DFT results

* monoclinic Ga3AsP2O12 [#5], +1.6% biaxial strain parallel to (001), zero out-of-plane strain: CHGNet 0.3.0 (machine-learned potential) strain energy 0.843 meV per atom, average in-plane stress (tensile positive) 0.562 GPa
* rhombohedral gallium phosphide (GaP) [#166], +2% biaxial strain parallel to (11-20), zero out-of-plane strain: GFN1-xTB (tight binding) strain energy 8.874 meV per atom, average in-plane stress (tensile positive) 2.851 GPa
* rhombohedral MgCoTi2O6 [#146], [1-100] axis strained uniaxially by +2.4%: rigid-ion Morse (force field) strain energy 4.493 meV per atom, uniaxial stress (tension positive) 5.576 GPa
* rhombohedral AlB4N5 [#160], (10-10)-plane biaxial strain: -1%: PET-MAD-S 1.6 (machine-learned potential) strain energy 3.381 meV per atom, average in-plane stress (tensile positive) -8.308 GPa
* ZnSnCTe [I212121], -2% biaxial strain in the (001) plane: PET-OMat-S (machine-learned potential) strain energy 6.793 meV per atom, average in-plane stress (tensile positive) -2.487 GPa
* zincblende cadmium sulfide, [001] axis strained uniaxially by -3%: PET-OMAD-S (machine-learned potential) strain energy 1.655 meV per atom, uniaxial stress (tension positive) -0.697 GPa
* CdZnSnGeO6 [R3], +3.6% shear strain between [0001] and [1-100]: PBEsol strain energy 1.224 meV per atom, shear component of the stress tensor 0.940 GPa
* tetragonal ordered AlP0.75As0.25 [#121], (001)-plane biaxial strain: +0.5%: MACE-MPA-0 (machine-learned potential) strain energy 0.380 meV per atom, average in-plane stress (tensile positive) 0.570 GPa
* orthorhombic Pb2TiSnO6 [#38], +2.25% shear, axes [001] and [010]: PBE strain energy 1.005 meV per atom, shear component of the stress tensor 1.075 GPa
* orthorhombic AlSc2N3 [#71], ε = +1% along [001], all other strain components zero: PET-MAD-S 1.6 (machine-learned potential) strain energy 1.541 meV per atom, uniaxial stress (tension positive) 4.678 GPa
* tetragonal Cd3F2Br4 [#139], (001)-plane biaxial strain: +1.6%: PBEsol strain energy 2.942 meV per atom, average in-plane stress (tensile positive) 0.954 GPa
* trigonal Cr2MnSb3 [#164], +1% biaxial strain parallel to (0001), zero out-of-plane strain: SevenNet-l3i5 (machine-learned potential) strain energy 1.605 meV per atom, average in-plane stress (tensile positive) 1.271 GPa
* monoclinic CoAl7 [#10], (001)-plane biaxial strain: +1.5%: EAM (force field) strain energy 3.620 meV per atom, average in-plane stress (tensile positive) 2.314 GPa
* rutile (titanium dioxide), (001)-plane biaxial strain: -1.2%: PBE strain energy 3.390 meV per atom, average in-plane stress (tensile positive) -4.201 GPa
* rhombohedral PbSb2Te4 [#166], (0001)-plane biaxial strain: +3%: r2SCAN+rVV10 strain energy 12.20 meV per atom, average in-plane stress (tensile positive) 1.902 GPa
* Al3S4 [Fd-3m], +3.38% shear strain between [001] and [110]: PET-MAD-S 1.6 (machine-learned potential) strain energy 2.955 meV per atom, shear component of the stress tensor 1.524 GPa